Calculated properties

- MgZnAl<sub>4</sub>O<sub>8</sub> in I-4m2, #119, point defect Si<sub>Al</sub>, 1 in 8: GGA-PBE a-axis lattice constant 5.806 Å, unit-cell parameter c 8.203 Å, ⟨d⟩ from the doped site to its 6 NNs 1.844 Å, volume change per atom 1.357 %
- ordered Sn<sub>0.25</sub>Si<sub>0.75</sub> in R3m, #160: MACE-MPA-0 (machine-learned potential) volume 24.0 A^3/atom
- monoclinic HfO2 in P21/c, neutral F interstitial, 24-atom cell: GGA-PBE total magnetization of the cell 1 Bohr magnetons, maximum spin magnetic moment on a single atom 0.532 Bohr magnetons
- TaWO<sub>4</sub>(010) in Cmmm, #65, 7.1 Å film: DFT-LDA density of states N(E) averaged over approximately E<sub>F</sub> ± 0.2 eV 0.457 states/eV per atom
- Ti<sub>2</sub>N<sub>2</sub>O in Cmc2<sub>1</sub>, #36: SevenNet-0 (machine-learned potential) (remark: without LO-TO splitting) highest phonon wavenumber at q = 0 (without LO–TO splitting) 726 cm⁻¹
- AgCuO<sub>4</sub>(110) in Imma, #74, 6.1 Å film: GGA-PBEsol density of states N(E) averaged over approximately E<sub>F</sub> ± 0.2 eV 0.827 states/eV per atom
- HgInGaSe<sub>4</sub> in C2, #5: r2SCAN meta-GGA hole effective mass (harmonic mean over directions) 0.293 m_0, energy relative to the composition-weighted average of HgIn<sub>2</sub>Se<sub>4</sub> and HgGa<sub>2</sub>Se<sub>4</sub> in their I-4 forms -2.001 meV/atom
- Ta<sub>2</sub>O<sub>5</sub>, (010)-oriented film, about 13 Å thick: GGA-PBE conduction band minimum below the vacuum level 4.64 eV
- SiO<sub>2</sub> in P1, #1, point defect Ga<sub>Si</sub> (site 2 of 4), 1 in 8: revPBE total magnetization of the cell 1 Bohr magnetons, maximum spin magnetic moment on a single atom 0.132 Bohr magnetons
- InGaAl2O6 in Cm, neutral In-on-Al antisite (site 1 of 2), 30-atom cell, from the pure elements: MACE-MPA-0 (machine-learned potential) E<sub>f</sub> 4.30 eV
- HfZrTi2O8 in Imm2, Ta substituting for Ti (site 1 of 2), 1 in 6: r²SCAN+rVV10 total magnetization of the cell 1 Bohr magnetons, maximum spin magnetic moment on a single atom 0.279 Bohr magnetons
- CaGeSi(11-20) in R3m, #160, 5.9 Å film: PBE+D3(BJ) (remark: doubtful: it includes the strain energy of another functional's geometry) surface energy per unit area 1.08 J/m^2
- InAl<sub>4</sub>P<sub>3</sub>As<sub>2</sub>(11-20) in R3m, #160, 6.0 Å film: LAK calculated minimum direct energy gap 0.903 eV
- Ag<sub>2</sub>CuSn in Pmm2, #25: PET-OMat-S (machine-learned potential) Hill shear modulus 19.57 GPa, Hill Young's modulus E<sub>H</sub> 54.33 GPa
- CoFe in P-6m2, #187: GGA-PBE (remark: not the ground state) density of states N(E) averaged over approximately E<sub>F</sub> ± 0.2 eV 1.498 states/eV per atom, mean Fermi velocity ⟨v<sub>F</sub>⟩ 2.255 10⁵ m/s, spin polarization near E<sub>F</sub> -68.96 %, maximum spin magnetic moment on a single atom 2.450 Bohr magnetons [experiment: CoFe (Pm-3m): ordered moment 2.9 μB (for Fe)]
- SnPtS<sub>2</sub>Se<sub>2</sub> in P3m1, #156, point defect Bi<sub>Pt</sub> (site 2 of 2), 25% Bi: r²SCAN+D3(BJ) calculated E<sub>LUMO</sub> − E<sub>HOMO</sub> 0.000 eV
- BaPd<sub>2</sub>PAs in P4mm, #99: GGA-PBEsol a-axis lattice constant 4.273 Å, unit-cell parameter c 5.691 Å
- ordered Sc<sub>0.6</sub>In<sub>0.4</sub>N in Immm, #71: PET-OMAD-S (machine-learned potential) volume 11.7 A^3/atom
- AgPb in Pm-3m, #221: PET-OMat-S (machine-learned potential) ΔE<sub>f</sub> 0.08 eV atom⁻¹
- ordered W<sub>0.5</sub>Mo<sub>0.5</sub>Al<sub>5</sub> in P312, #149: GGA-PBE c<sub>33</sub> 278.1 GPa, c<sub>44</sub> 104.8 GPa, Poisson's ratio (Hill) 0.187
- SrSi2 in Pnma, neutral Si vacancy (site 2 of 3), 24-atom cell, Si-rich: GGA-PBEsol E<sub>f</sub> 1.20 eV
- LaMn<sub>2</sub>Ir<sub>2</sub>As<sub>12</sub> in C2/m, #12: PET-OMat-S (machine-learned potential) bulk elastic modulus 119 GPa
- ZrO2, (100) film, about 8 Å thick: r²SCAN+rVV10 VBM depth below vacuum 7.65 eV
- HfSn2Se6, sheet: GGA-PBEsol a-axis lattice constant 3.769 Å, unit-cell parameter b 19.75 Å, average nearest-neighbor distance 2.684 Å, thickness between the outermost atoms 3.189 Å, average distance between Se and its 3 nearest neighbours 2.698 Å
- AgCuIn<sub>4</sub>, (100)-oriented film, about 10 Å thick, with Al for the outermost In: r2SCAN meta-GGA WF 4.21 eV
- RuCoAl in I4mm, (100) surface, 4.3 Å film: GGA-PBEsol surface energy per unit area 2.87 J/m^2
- CsCd<sub>4</sub>As<sub>3</sub>(11-20) in R-3m, #166, 4.5 Å film: r2SCAN meta-GGA conduction band minimum below the vacuum level 2.43 eV
- β-TaNO(001) in P2<sub>1</sub>/c, #14, 10.2 Å film: PBE0@PBE conduction band minimum below the vacuum level 4.25 eV
- Hf<sub>3</sub>ZrSe<sub>5</sub>S<sub>3</sub>, 2D sheet: GGA-PBE electron effective mass m* 0.34 m_0
- IrTe2 in Pa-3, (001) surface, 6.5 Å film: GGA-PBE density of states N(E) averaged over approximately E<sub>F</sub> ± 0.2 eV 0.969 states/eV per atom
- ordered Hf<sub>0.2</sub>Ti<sub>0.8</sub>N in Immm, #71: SevenNet-0 (machine-learned potential) bulk elastic modulus 286 GPa
- ordered HgSe<sub>0.5</sub>Te<sub>0.5</sub> in R3m, #160, point defect Ag<sub>Hg</sub> (next to 3 Se and 1 Te), 1 in 14: r2SCAN meta-GGA a-axis lattice constant 4.488 Å, unit-cell parameter c 22.14 Å, ⟨d⟩ from the doped site to its 4 NNs 2.691 Å, volume change per atom -1.244 %